Calculated properties

AlIn2GaO6 in R3 | DFT-PBEsol | volume: 10.9 Å³ per atom
cubic LaAlO3 in Pm-3m, +1% biaxial strain in the (111) plane | DFT-r2SCAN | energy relative to the unstrained cell: 3.260 meV/atom | mean in-plane stress, positive in tension: 4.725 GPa
Tl5AuBi6 in I4/mmm | DFT-PBEsol (remark: doubtful) | density of states within about 0.4 eV of the Fermi level: 0.601 states/eV per atom
Li2NbTaO6 in R3 | DFT-r2SCAN | calculated smallest direct gap: 4.508 eV
Al3N2As in Imm2 | DFT-PBE (remark: doubtful: it includes the strain energy of another functional's geometry) | formation energy: -0.80 eV per atom
B4N3P in Cm, sheared by +3.6% between the [010] and [100] axes | PBE0@PBE | calculated smallest direct gap: 3.710 eV
Hf2VN3 in P-3m1 | DFT-r2SCAN | lattice constant a: 3.146 Å | lattice constant c: 14.91 Å | density: 11.69 g/cm³ | mean distance to the nearest neighbour: 2.175 Å | shortest distance from V to its first shell of neighbours: 2.044 Å | longest distance from V to its first shell of neighbours: 2.255 Å
Pt2Al3 in P-3m1, at 16 GPa | DFT (LDA) | density of states within about 0.2 eV of the Fermi level: 0.160 states/eV per atom
RuCo in R-3m | vdW-DF-cx (remark: not the ground state) | density of states within about 0.2 eV of the Fermi level: 1.386 states/eV per atom | mean Fermi velocity: 4.058 10⁵ m/s | spin polarisation near the Fermi level: 7.94 % | largest spin moment on one atom: 0.408 μB
Al4NPAs2 in I-4 | GFN1-xTB (tight binding) | elastic constant C44: 47.97 GPa | Poisson's ratio (Hill average): 0.296 | Vickers hardness (empirical estimate): 5.303 GPa | longitudinal speed of sound in a polycrystal: 5.990 km/s | transverse speed of sound in a polycrystal: 3.226 km/s | elastic Debye temperature: 404.5 K
RhPd2Ni in Pmm2 | PET-OMat-S (machine-learned potential) | lowest optical phonon at the zone centre (negative if imaginary): 98.82 cm⁻¹
RhPt2Ni in P3m1, keeping the CoPt2Ni lattice | DFT-r2SCAN | calculated band gap: 0.00 eV